DFT results

Q: What does BEEF-vdW on rev-vdW-DF2 geometries give for an ordered monolayer of the phosphonic acid C8H19O3P (R-PO(OH)2 → RPO3H* + H*, R = octyl, H* on a surface anion) on bare m-HfO2(-111) surface (4.58 molecules per nm², 2 per cell) (remark: this kind of calculation missed its lab check; such changes were mostly too negative; a proton has passed between the heads, so the equation gives their average form)?
A: The work function shift ΔΦ on coating (vacuum-level step, excluding band bending) is -1.29 eV.